{"formula": "C₂₆H₂₂Cl₂IrN₆", "sg": "P1̄", "xc": "r²SCAN+rVV10", "E_coh (SOC) [eV atom⁻¹]": 5.10}